Calculated properties

Compound & Space group & Case & experimental value & Functional & Remark & Result \\
\hline
RuWO4 & Cmmm & (010) surface, 6.8 Å thin film & - & DFT (r2SCAN) & - & workfunction 5.45 eV \\
Ga2InAl5Se8 & - & two-dimensional (2D) nanosheet & - & hybrid DFT (HSE06) & doubtful & valence band maximum below the vacuum level 6.35 eV \\
Hf2CaSrO4F4 & Pm & - & - & DFT (PBE) & - & atomic volume 13.0 Å^3/atom \\
L11 CuNi & R-3m & (10-10) surface, 5.7 Å thin film & - & RPBE & - & workfunction 4.54 eV \\
Sc3AlN4 & Pm-3m & - & - & DFT (r2SCAN) & - & frequency of the highest optical mode at Γ in the computed cell 579.5 cm⁻¹; ScN–AlN mixing energy (Fm-3m endmembers as reference) 146.0 meV/atom \\
AlGa2InO6 & R3 & neutral aluminum-on-indium antisite, vs. pure elements, 40 atoms/cell & - & PW91 & doubtful: it includes the strain energy of another functional's geometry & formation enthalpy -3.40 eV \\
cubic BiLi3 & - & calcium substitutional on lithium (next to 4 Bi and 4 Li), on 1 of 24 sublattice sites & - & DFT (PBEsol) & doubtful: the moment doesn't fit the electron count, so bands are partly filled on this k-mesh & total spin moment per cell 0.774 Bohr magnetons; max. atomic spin moment m_s 0.039 Bohr magnetons \\
NbWS4 & P-6m2 & Bi substituting for S (next to 3 Nb), 1 in 16 & - & PBE+D3(BJ) & - & mean density of states in a window of roughly ±0.4 eV centred on E_F 0.294 states/eV per atom \\
MgZnO2 & P3m1 & P substituting for O (next to 3 Mg and 1 Zn), 1 in 18 & - & DFT (PBE) & - & substitution energy 6.88 eV \\
Cu2Co & Fm-3m & - & - & MEAM (force field) & - & min. optical phonon freq. at Γ (imag. as negative) 226.0 cm⁻¹ \\
MoN & P63/mmc & (11-20) surface, 4.3 Å thin film & MoN (phase not stated): work function = 5.33 eV (capacitor top electrode material) & DFT (PBE) & - & workfunction 4.04 eV \\
Nb2W5 & C2/m & (001) surface, 15.7 Å film & - & DFT (PBEsol) & - & workfunction 3.96 eV \\
dhcp Al & - & (0001) surface, 16.2 Å thin film & Al (Fm-3m): mean surface energy = 1.1 J/m² (300 K, approximate) & DFT (r2SCAN) & - & E_surf 0.95 J/m^2 \\
SnTaS4 & - & two-dimensional (2D) nanosheet & - & DFT (r2SCAN) & - & mean density of states in a window of roughly ±0.4 eV centred on E_F 0.324 states/eV per atom \\
CuBa & P63/mmc & (10-10) surface, 7.8 Å thin film & - & DFT (PBE) & - & mean NN distance 2.846 Å; film thickness t from the outermost nuclear positions 6.345 Å; minimum nearest-neighbour distance 2.456 Å \\
PbCsBr2Cl & P4/mmm & - & - & DFT (r2SCAN) & doubtful: the cell and its end members may not have kept one structure & CsPbCl3–CsPbBr3 mixing energy (Pm-3m endmembers as reference) 1.293 meV/atom \\